DFT results

Calculations on the initial uptake of bis(ethylbenzene)molybdenum after the inhibitor butanal (100 Pa; a full layer wherever it stays) on clean Mo(110) vs. a-Si₃N₄ bearing 4.3 NH₂/nm² and 4.3 NH/nm² (precursor partial pressure 10 Pa) with transition-state theory on optB88-vdW//r2SCAN+rVV10 (no better than guessing on published processes) (remark: r2SCAN+rVV10 missed its lab check on sticking probabilities; first steps on ideal surfaces, not a film's selectivity; one patch of a glass that a learned potential made; the slab has a lower form; this approach missed its lab check on selectivity; uptake on Mo(110) may be too high; uptake on Si3N4 is rough) yield a log10 of the relative uptake rate on Mo(110) versus Si₃N₄ at 150 °C of -16.2, a log10 of the relative uptake rate on Mo(110) versus Si₃N₄ at 250 °C of -13.0 and a log10 of the relative uptake rate on Mo(110) versus Si₃N₄ at 350 °C of -10.8.

With harmonic transition-state theory on r2SCAN+rVV10//rev-vdW-DF2, we obtain for the surface step CH₃CH(CH₃)NC(CH₃)NC(CH₂)CH₂* + O* → CH₃C(CH₃)NC(CH₃)NC(CH₂)CH₂* + OH* on the (111) face of copper (remark: the same calculation in rev-vdW-DF2 missed its lab check on barriers) a common logarithm of the rate constant of the forward reaction in s⁻¹ per site, at 200 °C and unit coverages of 2.1, a common logarithm of the rate constant of the forward reaction in s⁻¹ per site, at 300 °C and unit coverages of 4.0, a common logarithm of the rate constant of the forward reaction in s⁻¹ per site, at 400 °C and unit coverages of 5.4 and a log10 of the reverse reaction rate per site in s⁻¹ at unit coverages and 300 °C of 4.3.